Simulation summary

## pristine W(110), reaction C8H18O3P* + H2 → OctPO3H2 + H* at a full inhibitor layer of octylphosphonic acid (bound by OctPO3H2 → PC8H18O3* + ½ H2; 5.4 per nm²), 1.48 nm² surface unit cell, gas-phase pressure of 10 Pa
transition-state theory on rev-vdW-DF2//r2SCAN+rVV10 results
remark: r2SCAN+rVV10 missed its lab check on layers' densities and losses
Arrhenius activation energy of the reaction from the adsorbed state (250 °C): 0.99 eV
log10 of the rate constant of the reaction from the adsorbed state in s⁻¹ (250 °C): 3.3
Arrhenius activation energy of desorption of the gaseous product (250 °C): 1.61 eV
log10 of the rate constant of desorption of the gaseous product in s⁻¹ (250 °C): 8.5
log10 of the reaction probability per collision (250 °C): -16.8

## H-passivated Ge(100)-2×1 with each dimer atom bonded to one H, reaction Ge-H* + MoF6 → Ge-F* + MoHF5, 1.28 nm² surface unit cell, gas-phase pressure of 10 Pa
transition-state theory on optB88-vdW//r2SCAN+rVV10 results
remark: r2SCAN+rVV10 missed its lab check on sticking probabilities; a higher saddle may lie on the way; an electron probably moves on adsorption; the path was followed in a higher electronic state
Arrhenius activation energy of the reaction from the adsorbed state (250 °C): 1.07 eV
log10 of the rate constant of the reaction from the adsorbed state in s⁻¹ (250 °C): 0.8

## bare Ru(0001), reaction Ru(tmm)(CO)3 → C7H5O3Ru* + H* (by C-H scission; Ru(tmm)(CO)3 = tricarbonyl(trimethylenemethane)ruthenium) at a full inhibitor layer of butanoic acid (bound by nPrCOOH → C4H7O2* + ½ H2; 6.3 per nm²), less one molecule per cell,, 1.57 nm² cell, gas at 10 Pa
transition-state theory on rev-vdW-DF2//r2SCAN+rVV10 results
remark: not checked against measurements; from a constrained structure, not a true saddle; the inhibitors move aside, over an unknown barrier; the top may be a constrained point on the way into the layer; with estimated vibrations
Arrhenius activation energy of the reaction from the adsorbed state (250 °C): 2.18 eV
log10 of the rate constant of the reaction from the adsorbed state in s⁻¹ (250 °C): -8.9
log10 of the reverse rate constant in s⁻¹ (250 °C): 3.7
log10 of the reaction probability per collision (250 °C): -24.8

## β-Si3N4(0001) with 6.0 OH and 6.0 NH per nm², carrying the product of O-H* + RuCp2 → O-Ru(C5H5)* + CpH, reaction Ru(C5H5)* + H2 → RuH(C5H5)* + H* (with that H on an atom that held the fragment), 1.50 nm² cell, gas at 10 Pa
transition-state theory on r2SCAN+rVV10 results
remark: not checked against measurements; a higher saddle may lie on the way; an unconfirmed saddle; from a constrained structure, not a true saddle; the slab has a lower form
Arrhenius activation energy of the reaction from the adsorbed state (250 °C): 0.94 eV
log10 of the prefactor of the reaction from the adsorbed state in s⁻¹ (250 °C): 12.7
log10 of the rate constant of the reaction from the adsorbed state in s⁻¹ (250 °C): 3.7
log10 of the reverse rate constant in s⁻¹ (250 °C): 8.7
log10 of the forward rate per site in s⁻¹, ignoring the reverse reaction (250 °C): -1.9

## bare Ir(111), reaction MoO2Cl2 → MoO2Cl* + Cl* at a full inhibitor layer of (dimethylamino)trimethylsilane (bound by SiMe3(NMe2) → SiC5H14N* + ½ H2; 1.9 per nm²), 1.59 nm² cell, gas at 10 Pa
transition-state theory on r2SCAN+rVV10 results
remark: not checked against measurements; from a constrained structure, not a true saddle; the inhibitors move aside, over an unknown barrier; the top may be a constrained point on the way into the layer; with estimated vibrations
Arrhenius activation energy of the reaction from the adsorbed state (400 °C): 0.85 eV
log10 of the prefactor of the reaction from the adsorbed state in s⁻¹ (400 °C): 13.7
log10 of the rate constant of the reaction from the adsorbed state in s⁻¹ (400 °C): 7.3
log10 of the reverse rate constant in s⁻¹ (400 °C): 3.0
log10 of the forward rate per site in s⁻¹, ignoring the reverse reaction (400 °C): 0.6

## amorphous Al2O3 with 7.2 OH per nm², reaction C8H11O2Si* + H2 → C8H12O2Si + H* at a full inhibitor layer of trimethoxy(phenyl)silane (bound by SiPh(OMe)3 + H* → SiC8H11O2* + CH4O; 1.8 per nm²), 1.11 nm² cell, gas at 10 Pa
transition-state theory on r2SCAN+rVV10 results
remark: this method missed its lab check on layers' densities and losses; a higher saddle may lie on the way; one patch of a glass that a learned potential made; the slab has a lower form
Arrhenius activation energy of the reaction from the adsorbed state (250 °C): 1.99 eV
log10 of the prefactor of the reaction from the adsorbed state in s⁻¹ (250 °C): 10.6
log10 of the rate constant of the reaction from the adsorbed state in s⁻¹ (250 °C): -8.6
log10 of the reaction probability per collision (250 °C): -22.3

## amorphous HfO2 with 6.7 OH per 100 Å² of surface, reaction [C2H5S2]* + HfCl4 → Cl* + [C2H5S2]HfCl3 at a full inhibitor layer of 1,2-ethanedithiol (bound by ethanedithiol + OH* → C2H5S2* + H2O; 3.3 per nm²), 1.19 nm² surface unit cell, gas-phase pressure of 10 Pa
transition-state theory on rev-vdW-DF2//r2SCAN+rVV10 results
remark: not checked against measurements; an unconfirmed saddle; one patch of a glass that a learned potential made; with estimated vibrations
Arrhenius activation energy of the reaction from the adsorbed state (250 °C): 0.56 eV
log10 of the rate constant of the reaction from the adsorbed state in s⁻¹ (250 °C): 7.7
log10 of the reverse rate constant in s⁻¹ (250 °C): 7.4
log10 of the reaction probability per collision (250 °C): -1.1

## methylated a-SiO2 representing SiOCH, with surface densities of 2.8 nm⁻² for Si-CH3 and 1.4 nm⁻² for OH, reaction C4H11O3Si* + H2 → Si(nBu)(OH)3 + H* at a full inhibitor layer of butyltrihydroxysilane (bound by Si(nBu)(OH)3 → SiC4H11O3* + H*; 2.8 per nm²), 1.45 nm² surface unit cell, gas-phase pressure of 10 Pa
transition-state theory on ωB97M-V//r2SCAN+rVV10 results
remark: r2SCAN+rVV10 missed its lab check on layers' densities and losses; one patch of a glass that a learned potential made; the slab may have a lower form
Arrhenius activation energy of the reaction from the adsorbed state (250 °C): 2.68 eV
log10 of the rate constant of the reaction from the adsorbed state in s⁻¹ (250 °C): -15.8
log10 of the reverse rate constant in s⁻¹ (250 °C): 0.9
Arrhenius activation energy of desorption of the gaseous product (250 °C): 0.88 eV
log10 of the rate constant of desorption of the gaseous product in s⁻¹ (250 °C): 10.1
log10 of the reaction probability per collision (250 °C): -28.0

## TiN (100), bare, reaction Ru(chd)(CO)3 → C9H7O3Ru* + H* (by C-H scission, on the surface's metal atoms; Ru(chd)(CO)3 = tricarbonyl(1,3-cyclohexadiene)ruthenium) at a full inhibitor layer of ethanol (bound by EtOH → C2H5O* + ½ H2; 6.7 per nm²), 1.78 nm² surface unit cell, gas-phase pressure of 10 Pa
transition-state theory on rev-vdW-DF2//r2SCAN+rVV10 results
remark: not checked against measurements; from a constrained structure, not a true saddle; its electronic state is in doubt; with estimated vibrations
Arrhenius activation energy of the reaction from the adsorbed state (250 °C): 3.52 eV
log10 of the rate constant of the reaction from the adsorbed state in s⁻¹ (250 °C): -21.6

## hexagonal-phase La2O3(0001) hydroxylated to 10.0 OH groups/nm², reaction [C4H9S]* + Ru(tmm)(CO)3 → [C4H9S]Ru(tmm)(CO)2* + CO (Ru(tmm)(CO)3 = tricarbonyl(trimethylenemethane)ruthenium) at a full inhibitor layer of butanethiol (bound by BuSH + OH* → C4H9S* + H2O; 5.8 per nm²), less one molecule per cell,, 1.20 nm² surface unit cell, gas-phase pressure of 10 Pa
transition-state theory on rev-vdW-DF2//r2SCAN+rVV10 results
remark: not checked against measurements; a higher saddle may lie on the way; a spectator ligand has slipped on or left its metal; an unconfirmed saddle; other bonds change too; the slab has a lower form; the surface has many forms, and lower ones may exist; with estimated vibrations
Arrhenius activation energy of the reaction from the adsorbed state (250 °C): 3.47 eV
log10 of the rate constant of the reaction from the adsorbed state in s⁻¹ (250 °C): -21.1
log10 of the reverse rate constant in s⁻¹ (250 °C): 4.6
log10 of the reaction probability per collision (250 °C): -34.2

## clean (001) surface of C54-TiSi2, reaction C2H5O* + H2O → EtOH + OH* at a full inhibitor layer of ethanol (bound by EtOH → C2H5O* + H*; 5.1 per nm²), 1.57 nm² surface unit cell, gas-phase pressure of 10 Pa
transition-state theory on r2SCAN+rVV10 results
remark: this method missed its lab check on layers' densities and losses; a barrierless path may exist; the reference surface relaxed to a lower form; the saddle may be that of another motion; the slab has a lower form; the surface rearranged as it relaxed
Arrhenius activation energy of the reaction from the adsorbed state (250 °C): 0.16 eV
log10 of the prefactor of the reaction from the adsorbed state in s⁻¹ (250 °C): 12.1
log10 of the rate constant of the reaction from the adsorbed state in s⁻¹ (250 °C): 10.5
log10 of the reaction probability per collision (250 °C): -4.2

## wurtzite CoO(0001) with 5.7 bridging OH per nm² (a model of cobalt's native oxide), carrying the product of O-H* + Mo(NtBu)2(NMe2)2 → O-Mo(NtBu)2(NMe2)* + HNMe2, reaction Mo(NtBu)2(NMe2)* + H2 → MoH(NtBu)(NHtBu)(NMe2)*, 1.40 nm² cell, gas at 10 Pa
transition-state theory on HSE06-D3(BJ)//r2SCAN+rVV10 results
remark: not checked against measurements; the reference surface relaxed to a lower form
Arrhenius activation energy of the reaction from the adsorbed state (250 °C): 1.12 eV
log10 of the rate constant of the reaction from the adsorbed state in s⁻¹ (250 °C): -1.0
log10 of the reverse rate constant in s⁻¹ (250 °C): 2.1
log10 of the forward rate per site in s⁻¹, ignoring the reverse reaction (250 °C): -8.2

## OH/H-terminated Si(100)-(2×1) (one of each per dimer, all OH on the same side of the dimer row), reaction O-H* + MoCl5 → O-MoCl4* + HCl at a full inhibitor layer of (dimethylamino)trimethylsilane (bound by SiMe3(NMe2) + H* → SiC3H9* + C2H7N; 3.4 per nm²), less one molecule per cell,, 1.18 nm² surface unit cell, gas-phase pressure of 10 Pa
transition-state theory on optB88-vdW//r2SCAN+rVV10 results
remark: not checked against measurements; an electron may have moved between the precursor and the surface; its electronic state is in doubt; with estimated vibrations
Arrhenius activation energy of the reaction from the adsorbed state (400 °C): 1.32 eV
log10 of the rate constant of the reaction from the adsorbed state in s⁻¹ (400 °C): 1.2

## model native oxide of W: a-WO3, 4.1 OH nm⁻², reaction C5H13O3Si* + H2 → C5H14O3Si + H* at a full inhibitor layer of trimethoxy(propyl)silane (bound by Si(nPr)(OMe)3 + H* → SiC5H13O2* + CH4O; 2.0 per nm²), 1.46 nm² surface unit cell, gas-phase pressure of 10 Pa
transition-state theory on optB88-vdW//r2SCAN+rVV10 results
remark: r2SCAN+rVV10 missed its lab check on layers' densities and losses; one patch of a glass that a learned potential made; the adsorbed and transition states count from slightly different forms of the surface; the reference surface relaxed to a lower form
Arrhenius activation energy of the reaction from the adsorbed state (250 °C): 2.09 eV
log10 of the rate constant of the reaction from the adsorbed state in s⁻¹ (250 °C): -10.2

## pristine Cu(111), reaction Ru(EtCp)2 → C14H17Ru* + H* (by C-H scission; Ru(EtCp)2 = bis(ethylcyclopentadienyl)ruthenium) at a full inhibitor layer of butyltrihydroxysilane (bound by Si(nBu)(OH)3 → SiC4H11O3* + ½ H2; 5.4 per nm²), less one molecule per cell,, 1.48 nm² surface unit cell, gas-phase pressure of 10 Pa
transition-state theory on r2SCAN+rVV10 results
remark: not checked against measurements; a higher saddle may lie on the way; an unconfirmed saddle; the inhibitors move aside, over an unknown barrier; the reference layer relaxed to a lower form; with estimated vibrations
Arrhenius activation energy of the reaction from the adsorbed state (250 °C): 2.67 eV
log10 of the prefactor of the reaction from the adsorbed state in s⁻¹ (250 °C): 13.9
log10 of the rate constant of the reaction from the adsorbed state in s⁻¹ (250 °C): -11.8
log10 of the reverse rate constant in s⁻¹ (250 °C): 9.7
log10 of the reaction probability per collision (250 °C): -25.8

## NH2/NH3-terminated AlN(0001) (75%/25% of top-layer Al sites) after N-H* + MoOF4 → N-MoOF3* + HF, reaction MoOF3* + H2 → MoHOF2* + HF, 1.00 nm² surface unit cell, gas-phase pressure of 10 Pa
transition-state theory on rev-vdW-DF2//r2SCAN+rVV10 results
remark: not checked against measurements; the polar slab has an unscreened field; the precursor's own reaction is doubtful; the reference surface relaxed to a lower form
Arrhenius activation energy of the reaction from the adsorbed state (250 °C): 1.34 eV
log10 of the rate constant of the reaction from the adsorbed state in s⁻¹ (250 °C): -2.7
log10 of the reverse rate constant in s⁻¹ (250 °C): 9.8
Arrhenius activation energy of desorption of the gaseous product (250 °C): 0.42 eV
log10 of the rate constant of desorption of the gaseous product in s⁻¹ (250 °C): 11.0
log10 of the reaction probability per collision (250 °C): -16.0